Computed values

| Crystal | Space group | Functional | Result |
|---|---|---|---|
| At3CsRb2 | P-3m1, No. 164 | r2SCAN+rVV10 | mean Bader basin volume (Cs) 42.8 Å³; mean Bader basin volume (Rb) 31.6 Å³; mean Bader basin volume (At) 71.0 Å³ |
| AgMoNaO4 | Pnma, No. 62 | r2SCAN shifted to the HSE06 gap | refractive index at 589 nm (along a) 2.00; refractive index at 589 nm (along b) 2.10; refractive index at 589 nm (along c) 2.03 |
| Ce2GeLa | P2_1/m, No. 11 | DFT (r2SCAN) | electrons per atom (filled shells, La 5d) 2.0; band centre from the Fermi level (filled shells, La 5d) -1.43 eV; electrons per atom (filled shells, La 4f) 0.1; band centre from the Fermi level (filled shells, La 4f) -1.21 eV; electrons per atom (filled shells, Ce 5d) 2.5; band centre from the Fermi level (filled shells, Ce 5d) -1.35 eV |
| BiCeNa2S4 | P2/m, No. 10 | DFT (r2SCAN) | mean Bader basin volume (Na) 9.6 Å³; mean Bader basin volume (Ce) 20.2 Å³; mean Bader basin volume (Bi) 22.0 Å³; mean Bader basin volume (S) 33.4 Å³ |
| CuGeLa | P6_3/mmc, No. 194 | DFT (r2SCAN) | elastic constant (C11) 166 GPa; elastic constant (C12) 45.2 GPa; elastic constant (C13) 57.2 GPa; elastic constant (C33) 108 GPa; elastic constant (C44) 48.0 GPa |
| AsCuSr | P6_3/mmc, No. 194 | r2SCAN + spin-orbit coupling | valence spin splitting 0.00 meV; valence spin splitting coefficient α 0.00 eV Å; conduction spin splitting 0.00 meV; conduction spin splitting coefficient α 0.00 eV Å |
| Ba2O5RbSb | Immm, No. 71 | DFT (r2SCAN) | field gradient Vzz (Rb) 9.87 ×10²¹ V/m²; field gradient's asymmetry (Rb) 0.26; quadrupole coupling size (Rb) 31.9 MHz; highest NQR line (Rb) 16.1 MHz; field gradient Vzz (Ba) 10.1 ×10²¹ V/m²; field gradient's asymmetry (Ba) 0.88 |
| C5H7FO4 | P2_1/c, No. 14 | r2SCAN+rVV10 | electron mass (normal to the ab plane) 4.3 m_e; electron mass (along b) 14 m_e; electron mass (along a) 30 m_e |